Within LDA+SOC, an ultrathin sheet of TiSnSe$_4$ (titanium tin selenide) is found to have a work function of 5.95 eV. Within PBEsol, a sheet of SnWS4 is found to have a work function of 5.92 eV. Within PBEsol, an ultrathin sheet of VSn$_2$S$_6$ (vanadium tin sulfide) is found to have a work function of 6.07 eV. An ultrathin sheet of SeTeW (uniaxial strain ε$_{xx}$ = +6%, x ∥ shortest lattice vector) was studied in PBE, where its work function equals 4.82 eV. An ultrathin sheet of TaSe$_2$ (tantalum selenide) (uniaxial strain ε$_{xx}$ = -0.75%, x ∥ shortest lattice vector) was studied in PBEsol, where its work function equals 5.48 eV. Within PBE, a sheet of NbSe2 (+1% uniaxial strain along a shortest lattice vector) is found to have a work function of 4.90 eV. Within PBEsol, an ultrathin sheet of TbLaTe$_6$ (terbium lanthanum telluride) (in-plane strain: -0.8%, biaxial) (remark: doubtful) is found to have a work function of 4.81 eV. An ultrathin sheet of LaYTe$_6$ (lanthanum yttrium telluride) was studied in PBE, where its work function equals 4.86 eV. Within WC, an ultrathin sheet of CoNiO$_4$ (cobalt nickel oxide) (uniaxial strain ε$_{xx}$ = -1%, x ∥ shortest lattice vector) is found to have a work function of 7.79 eV. Within HSE06, an ultrathin sheet of SnMoS$_4$ (tin molybdenum sulfide) (remark: doubtful: this k-mesh is coarse for a metal) is found to have a work function of 6.09 eV. An ultrathin sheet of Pt$_3$Se$_4$Te$_2$ (in-plane strain: -1%, biaxial) was studied in PBEsol (remark: doubtful), where its work function equals 4.77 eV. An ultrathin sheet of CuSnO$_2$ (copper tin oxide) (uniaxial strain ε$_{xx}$ = -1%, x ∥ shortest lattice vector) was studied in PBE+D3(BJ)+U (remark: doubtful), where its work function equals 5.30 eV.